Computed values

We ran r2SCAN on TiTa2Sn in Cmcm and found that its average QTAIM charge of Ti is 1.12 e, its average QTAIM charge of Ta is 0.08 e and its average QTAIM charge of Sn is -1.28 e.
When TaFeIrAl in F-43m is calculated with r2SCAN, the lightness in the CIE L*a*b* color space is 74, the color coordinate a* is 0.00, the CIELAB b* is -1 and the colour coordinate C* (CIELAB) is 1.
When LaY4P5 in Immm is calculated with HSE06, the calculated bandgap energy is 0.00 eV.
When ordered OsAs1.5P0.5 in Pm is calculated with r2SCAN, the energy spacing of the two uppermost valence bands is 0.18 eV.